crystal & method & work of separation per unit area [J/m²] & shortest interfacial contact distance [Å] & potential step due to the interface dipole [eV] \\
\hline
Pnma Ca2SiO4(100) on Fm-3m PbS(110) & r2SCAN+rVV10 & 0.758 & 2.35 & -2.28 \\